First-principles data

DFT-r2SCAN run on cobalt nickel germanide Co6NiGe4 in P3m1 (remark: doubtful) finished: lowest zone-centre optic mode frequency (negative when imaginary) = -64.48 cm^-1
DFT-PBEsol run on K5HCl4 in R-3m finished: lowest zone-centre optic mode frequency (negative when imaginary) = 45.09 cm^-1
PET-OMat-S (machine-learned potential) run on intermetallic Ba5Sn in P4/mmm finished: lowest zone-centre optic mode frequency (negative when imaginary) = 27.10 cm^-1
PET-OMAD-S (machine-learned potential) run on Nb3Mo2Cu2 in R3m finished: lowest zone-centre optic mode frequency (negative when imaginary) = -62.01 cm^-1
PET-MAD-S 1.6 (machine-learned potential) run on SnGe4S5 in Immm finished: lowest zone-centre optic mode frequency (negative when imaginary) = -153.1 cm^-1
SevenNet-l3i5 (machine-learned potential) run on cesium lithium tantalum oxide CsLi3Ta4O12 in Im-3 finished: lowest zone-centre optic mode frequency (negative when imaginary) = -52.56 cm^-1
DFT-PBEsol run on SnSe, sheet, +1.5% biaxial strain in its plane finished: lowest zone-centre optic mode frequency (negative when imaginary) = 37.34 cm^-1
PET-OMat-S (machine-learned potential) run on iridium copper nitride Ir3CuN in Pm-3m finished: lowest zone-centre optic mode frequency (negative when imaginary) = -117.2 cm^-1
EAM (force field) run on intermetallic Pd8Cu3 in C2/m finished: lowest zone-centre optic mode frequency (negative when imaginary) = 62.81 cm^-1
PET-OMat-S (machine-learned potential) run on Ba4Pd4Li3CuZn4 in R3m finished: lowest zone-centre optic mode frequency (negative when imaginary) = 41.86 cm^-1
DFT-PBEsol run on vanadium nickel germanide VNi6Ge6 in P6/mmm finished: lowest zone-centre optic mode frequency (negative when imaginary) = -62.28 cm^-1
PET-OMat-S (machine-learned potential) run on Mo3NbCN2 in Imm2 finished: lowest zone-centre optic mode frequency (negative when imaginary) = 64.52 cm^-1